First-principles data

* monoclinic B₂AlInPAs₃ [Cm]: SevenNet-0 (machine-learned potential) Voigt–Reuss–Hill shear modulus 30.18 GPa, Hill-averaged Young's modulus 78.88 GPa, highest zone-center phonon frequency of the computed cell 522.2 cm⁻¹, ν (Hill average) 0.307, Vickers hardness (empirical model) 4.557 GPa, isotropic aggregate VP 4.844 km/s